Calculated properties

We ran DFT (PBEsol) on Cu4Cl2IBr [I-4] and found that its hole effective mass (harmonic mean over directions) is 0.538 m_0. When hexaiodobenzene (C6I6) is calculated with rVV10, the hole effective mass (harmonic mean over directions) is 1.342 m_0. When Sc2LuY3O9 [P3m1] is calculated with DFT (r2SCAN), the hole effective mass (harmonic mean over directions) is 1.250 m_0. When HfSiO4 [Cmmm] is calculated with DFT (PBEsol), the hole effective mass (harmonic mean over directions) is 1.650 m_0. When Al6Te2Se3S [P3m1] (-2% biaxial strain in the (0001) plane) is calculated with PBEsol+D3, the hole effective mass (harmonic mean over directions) is 0.305 m_0. We ran DFT (r2SCAN) on ordered Si1.5Ge0.5C [Cmc2_1] (+1% uniaxial strain along [100], other dimensions held) and found that its hole effective mass (harmonic mean over directions) is 0.688 m_0, its E(ε) − E(0) is 1.392 meV per atom and its uniaxial normal stress (compression negative) is 3.444 GPa. We ran M11-L on AlAsSe [P2_1/m] and found that its hole effective mass (harmonic mean over directions) is 0.988 m_0. When Zn2LaBiO6 [R-3] (+5.4% shear strain between [11-20] and [1-100]) is calculated with N12 (remark: doubtful), the hole effective mass (harmonic mean over directions) is 1.698 m_0. We ran r2SCAN-L on Li4OBr2 [I4/mmm] (+1% biaxial strain in the (110) plane) and found that its hole effective mass (harmonic mean over directions) is 2.680 m_0 and its half-trace of the in-plane stress tensor (compression negative) is 0.832 GPa. We ran DFT (r2SCAN) on Bi2MnBaO8 [C2/m] (remark: doubtful) and found that its hole effective mass (harmonic mean over directions) is 3.323 m_0. When Al2PSb [I-42d] (-2.4% uniaxial strain along [100], other dimensions held) is calculated with DFT (r2SCAN), the hole effective mass (harmonic mean over directions) is 0.315 m_0, the E(ε) − E(0) is 4.908 meV per atom and the uniaxial normal stress (compression negative) is -2.683 GPa. We ran DFT (PBEsol) on OsAsP [P2/m] and found that its hole effective mass (harmonic mean over directions) is 0.303 m_0. We ran hybrid DFT (HSE06) on rhombohedral BN (at 3 GPa) (remark: doubtful) and found that its hole effective mass (harmonic mean over directions) is 0.858 m_0. We ran GLLB-SC on HgCdBeSe3 [P3m1] (+1% biaxial strain in the (0001) plane, other dimensions held) and found that its hole effective mass (harmonic mean over directions) is 0.222 m_0. When FeCuBr2I2 [P1] (+1% biaxial strain in the (010) plane) is calculated with DFT (r2SCAN) (remark: doubtful), the hole effective mass (harmonic mean over directions) is 1.924 m_0. We ran r2SCAN+rVV10 on C18H4F4N4S4 [P-1] and found that its hole effective mass (harmonic mean over directions) is 2.411 m_0. We ran mBEEF on CdSn2Br6 [P-31m] and found that its hole effective mass (harmonic mean over directions) is 0.822 m_0. We ran DFT (r2SCAN) on SnTi2PbO6 [Amm2] (-1% uniaxial strain along [100]) (remark: doubtful) and found that its hole effective mass (harmonic mean over directions) is 0.610 m_0. We ran DFT (r2SCAN) on MoRb4S4 [P-43m] (+2.4% shear strain between [110] and [001]) and found that its hole effective mass (harmonic mean over directions) is 2.347 m_0, its maximum local spin moment is 1.475 Bohr magnetons, its E(ε) − E(0) is 0.435 meV per atom and its tangential stress is 0.165 GPa. When MgSr2Se3 [Immm] is calculated with SCAN+rVV10, the hole effective mass (harmonic mean over directions) is 0.472 m_0. When C18H8S4 [P2_1/c] is calculated with TASK, the hole effective mass (harmonic mean over directions) is 1.636 m_0. We ran HLE17 on NbNaS2 [P-6m2] (-3% biaxial strain in the (0001) plane, other dimensions held) (remark: doubtful) and found that its hole effective mass (harmonic mean over directions) is 0.697 m_0. When PtS [P42/m] is calculated with DFT (r2SCAN) (remark: doubtful), the hole effective mass (harmonic mean over directions) is 0.699 m_0. We ran rev-vdW-DF2 on TiZrSrBaO6 [F-43m] (+3% uniaxial strain along [001]) (remark: doubtful) and found that its hole effective mass (harmonic mean over directions) is 1.227 m_0. When Mn2HgMgTe4 [R3m] is calculated with hybrid DFT (HSE06) (remark: not the ground state), the hole effective mass (harmonic mean over directions) is 0.252 m_0 and the maximum local spin moment is 4.700 Bohr magnetons. When BeCN2 [I-42d] (+1.5% biaxial strain in the (001) plane, other dimensions held) is calculated with GLLB-SC (remark: doubtful: the differences between the cells may be largely numerical noise or rounding), the hole effective mass (harmonic mean over directions) is 2.030 m_0. We ran rVV10 on C16H11ClO [P1] and found that its hole effective mass (harmonic mean over directions) is 2.539 m_0. We ran LDA (VWN) on GaScYN3 [Imm2] and found that its hole effective mass (harmonic mean over directions) is 0.599 m_0. We ran DFT (LDA) on SnGe4S3Te2 [R3m] (+1.6% biaxial strain in the (0001) plane) (remark: doubtful: the gap is so narrow that the bands may be inverted) and found that its hole effective mass (harmonic mean over directions) is 0.116 m_0. We ran DFT (r2SCAN) on NaHgF3 [R3c] (remark: doubtful) and found that its hole effective mass (harmonic mean over directions) is 3.065 m_0. When NaMg2AlSeS3 [Cm] (-2% biaxial strain in the (010) plane) is calculated with DFT (PBEsol) (remark: doubtful), the hole effective mass (harmonic mean over directions) is 1.539 m_0. When Zn3Cd4MgS8 [P3m1] (-1.6% uniaxial strain along [0001]) is calculated with DFT (r2SCAN), the hole effective mass (harmonic mean over directions) is 0.560 m_0, the E(ε) − E(0) is 1.752 meV per atom and the uniaxial normal stress (compression negative) is -1.390 GPa.